Simulation summary

formula, symmetry, system, theory, remark, result
zinc-blende CdTe, F-43m, "As on Te's site next to Cl on Te's site, charge 0, atom: As with 4 Cd at 2.54 to 2.60 Å, part of the defect", r²SCAN ΔSCF, such values missed their lab check, As 3d XPS chemical shift vs. As on the Te site (q = -1) 0.37 eV; As 3d initial-state CLS vs. As_Te (q = -1) 0.35 eV; final-state contribution to the As 3d core-level shift relative to As on the Te site in charge state -1 0.02 eV
ZB AsGa, -, "arsenic vacancy complexed with substitutional magnesium on the gallium site (VAs–MgGa), charge 0, atom: As with 3 Ga at 2.42 to 2.44 Å and 1 Mg at 2.60 Å, 2.6 Å from the defect", HSE06 ΔSCF on r²SCAN geometries, such values missed their lab check; one k-point can split like atoms by about 0.3 eV, ΔBE(As 3d) vs. defect-free bulk -0.46 eV
Al₂O₃ on the As-terminated (001) face of In₀.₅Ga₀.₅As, -, "As atom (bonded to 1 As at 2.44 Å, 1 Al at 2.46 Å, 1 Ga at 2.60 Å and 1 In at 2.70 Å; 4.3 Å from the defect's centre; 1.2 Å into the In0.5Ga0.5As from the interface) at a regular As-As bond with added 2 H (charge +2; 1.1 Å into the In0.5Ga0.5As from the interface) in a stack", HSE06 ΔSCF, atoms' shifts narrowly missed their lab check; one small model of the interface; the alloy is an ordered stand-in; atoms move off their sites, As 3d XPS chemical shift relative to the average binding energy inside defect-free In₀.₅Ga₀.₅As 1.02 eV
4H-SiC, P63mc, "As on Si's site next to Mg on Si's site, 4H polytype, charge -1, on the Si site with 4 C at 1.88 to 1.89 Å, atom: As with 4 C at 1.85 to 1.94 Å, part of the defect", r²SCAN ΔSCF, such values missed their lab check, As 3d XPS chemical shift vs. As on the Si site (q = +1) -0.96 eV; As 3d initial-state CLS vs. As_Si (q = +1) -0.96 eV; final-state contribution to the As 3d core-level shift relative to As on the Si site in charge state +1 0.00 eV